Calculated properties

Crystal  Space group  Theory  Formation energy [eV/atom]
orthorhombic Zr3Al5  Pmmm  r²SCAN  -0.5
tetragonal Y2NiAuAl6  P4mm  r²SCAN  -0.6